First-principles data

DFT (r2SCAN) gives Pt(i) diffusion in hexagonal HfB2 (hafnium diboride) (P6/mmm, no. 191) (remark: not checked against measurements) an E_m in the (001) plane of 4.69 eV, an upper-bound activation energy for migration in three dimensions of 4.93 eV, an E_int − E_min, with E_int for the true interstitial and E_min for the lowest-energy form, on a host site of 4.32 eV and an activation energy for migration as a true interstitial, with no stop on a host atom's site of 0.36 eV.
DFT (r2SCAN) gives boundary diffusion of the substitutional-Ta/Ni-site-vacancy pair along the Σ3 (111) symmetric tilt boundary with [1-10] tilt axis in CsCl-type NiAl (remark: not checked against measurements; the defect's lowest form includes an antisite, and might come apart; a lower path may exist) a migration energy barrier in the [1-10] direction of 3.14 eV, a migration energy barrier in the [11-2] direction of 3.14 eV, a lowest-direction migration energy relative to bulk of 0.37 eV and a migration barrier in the easiest direction minus the bulk's, plus the segregation energy of -1.30 eV.
DFT (r2SCAN) predicts that diffusion of the pair of substitutional S and a vacancy on Si sites along the coincidence interface of Si-terminated CoSi2(111) with Ta-terminated WC-type TaN(0001) (matched at 7:12 surface cells, rotated by 10.9°, TaN strained by -2.2% and -2.2%) (remark: this method missed its lab check; an idealized interface) has a migration energy barrier in the [-101] direction of 3.38 eV, a migration energy barrier in the [1-21] direction of 3.38 eV, a lowest-direction migration energy relative to bulk of 1.30 eV and a migration barrier in the easiest direction minus the bulk's, plus the segregation energy of -0.60 eV.
PBEsol on r2SCAN geometries predicts that Ru diffusion via vacancies in cubic AuAl2 (purple plague) (Fm-3m, no. 225) (on Al's site, paired with a vacancy of Al) (remark: not checked against measurements; an upper bound; activation energies built on it missed their lab check) has an E_m (3D) of 2.36 eV and a peak energy of the highest impurity–vacancy exchange step, measured from the most strongly bound impurity–vacancy pair of 1.97 eV.
hybrid DFT (HSE06) gives He migration by the interstitial mechanism in wurtzite BeO (P63mc) (path: the lowest for long-range travel along one line, charge 0) (remark: not checked against measurements) a migration energy barrier of 1.82 eV, a ΔV_m (> 0 if the migration barrier rises under compression) of 2.2 Å3, a ∂E_m/∂ε_biax in the (001) plane, tensile strain positive of -160 meV/% and a slope of the hopping barrier versus tensile strain for uniaxial loading along [100] of -60 meV/%.
PBEsol on r2SCAN geometries gives Si migration by the vacancy mechanism in PtAl2 (Fm-3m) (on Al's site, paired with a vacancy of Al) (remark: not checked against measurements; activation energies built on it missed their lab check) an E_m (3D) of 1.44 eV and a peak energy of the highest impurity–vacancy exchange step, measured from the most strongly bound impurity–vacancy pair of 1.44 eV.
DFT (r2SCAN) predicts that diffusion of the W self-interstitial along the coincidence interface of tetragonal WSi2(110) with Ti-terminated TiN(111) (matched at 4:9 surface cells, rotated by 0.2°, TiN strained by 1.2% and 0.4%) (remark: this method missed its lab check; an idealized interface; may depend on the cell's width; the defect's lowest form includes an antisite, and might come apart; a path might leave an antisite behind) has a migration energy barrier in the [-111] direction of 2.79 eV, an E_m in the plane, perpendicular to [-111] of 2.79 eV, a lowest-direction migration energy relative to bulk of 1.14 eV and a migration barrier in the easiest direction minus the bulk's, plus the segregation energy of -2.71 eV.
PBEsol on r2SCAN geometries gives N-vacancy-assisted migration of N-site Os in tetragonal AlTiN2 (I41/amd, no. 141) (an ordered alloy) (remark: not checked against measurements; activation energies built on it missed their lab check) an E_m (3D) of 3.41 eV and a peak energy of the highest impurity–vacancy exchange step, measured from the most strongly bound impurity–vacancy pair of 0.99 eV.
DFT-PBEsol predicts that diffusion of the pair of substitutional S and a vacancy on Al sites along the Σ3 (112)[1-10] symmetric tilt grain boundary in L12 Al3Sc (remark: not checked against measurements) has a migration energy barrier in the [1-10] direction of 1.41 eV, a migration energy barrier in the [11-1] direction of 1.75 eV, a lowest-direction migration energy relative to bulk of 0.06 eV and a migration barrier in the easiest direction minus the bulk's, plus the segregation energy of -1.63 eV.
DFT-PBEsol gives boundary diffusion of the substitutional-Mo/Al-site-vacancy pair along the Σ3 (111) symmetric tilt boundary with [1-10] tilt axis in CsCl-type IrAl (remark: not checked against measurements) a migration energy barrier in the [1-10] direction of 2.09 eV and a migration energy barrier in the [11-2] direction of 2.09 eV.
optB86b-vdW on r2SCAN geometries gives Al(i) diffusion in orthorhombic ZrSi2 (zirconium disilicide) (Cmcm, no. 63) (axes c < a < b) (remark: not checked against measurements) an E_m in the (010) plane of 1.46 eV, an upper-bound activation energy for migration in three dimensions of 3.48 eV and a dissolution energy of Al at the rate-limiting saddle point (reference: bulk aluminum) of 3.99 eV.
RPBE on r2SCAN geometries predicts that Ni diffusion via vacancies in cubic Al (aluminum) (Fm-3m, no. 225) (on Al's site, paired with a vacancy of Al) (remark: not checked against measurements) has an E_m (3D) of 0.81 eV, a peak energy of the highest impurity–vacancy exchange step, measured from the most strongly bound impurity–vacancy pair of 0.81 eV and a solute–vacancy binding energy (positive = attractive) of -0.05 eV.
optB86b-vdW on r2SCAN geometries predicts that Ga diffusion via vacancies in cubic Ni3Si (trinickel silicide) (Pm-3m, no. 221) (on Ni's site, paired with a vacancy of Ni) (remark: not checked against measurements; an upper bound; activation energies built on it missed their lab check) has an E_m (3D) of 0.96 eV and a peak energy of the highest impurity–vacancy exchange step, measured from the most strongly bound impurity–vacancy pair of 0.64 eV.
DFT (r2SCAN) gives Ir(i) diffusion in cubic TiC (titanium carbide) (Fm-3m, no. 225) (remark: not checked against measurements) an E_m (3D) of 1.58 eV and a dissolution energy of Ir at the rate-limiting saddle point (reference: bulk iridium) of 9.39 eV.
DFT-PBEsol predicts that diffusion of the interstitial O in bulk tetragonal MoSi2 (remark: the same calculation in r2SCAN missed its lab check) has an activation energy for migration of 0.87 eV.
RPBE predicts that Au migration by the vacancy mechanism in Pt (Fm-3m) (path: the lowest for long-range travel, on Pt's site, paired with a vacancy of Pt) has a migration energy barrier of 1.12 eV.